First-principles data

Compound & Symmetry & System & Method & Remark & Lowest of the 2 distinct vacuum-referenced ionization energies [eV] & Larger of the 2 distinct ionization energies [eV] \\
\hline
SiO$_2$(11$\bar{2}$0) slab & P3$_1$21, No. 152 & α-quartz structure, 17.2 Å slab, relaxed in the 1×1 cell, a corrugated cut whose sides interlock by 1.41 Å, with O outermost on both sides & DFT (r2SCAN) & may depend on the slab's thickness; the slab may have begun to change phase, so it may depend on the thickness; the clean faces are a reconstruction, which may need heat to form; may be a surface state & 7.92 & 8.28 \\